Computed values

| compound | symmetry | case | theory | remark | result |
|---|---|---|---|---|---|
| O9 Pb1 Sn4 | C2 | - | PBEsol | - | hole mass (harmonic mean over directions) 1.847 m_e |
| In6 Zr1 | Fm3̄m | - | MS-PBEl | - | volume 25.3 Å³/atom |
| Ca1 Ge2 Rh2 | I4/mmm | - | LDA | - | calculated band gap 0.00 eV |
| Al3 As3 In1 Sb1 | Pm | - | r2SCAN | - | lowest optical phonon at the zone centre (negative if imaginary) 51.36 cm⁻¹ |
| Ga2 In2 S1 Se3 | Pm | -2% biaxial strain in the (001) plane | PET-OMat-S+D3(BJ) (machine-learned potential) | - | energy relative to the unstrained cell 6.317 meV/atom; mean in-plane stress, positive in tension -2.037 GPa |
| GdGaO3 | R-3c | - | TASK | doubtful | hole mass (harmonic mean over directions) 1.723 m_e |
| Sr2FeAuO6 | R-3 | - | MVS | not the ground state | magnetic moment 0.44 μB/atom |
| HfFe5 | F-43m | - | r2SCAN | - | volume 13.3 Å³/atom |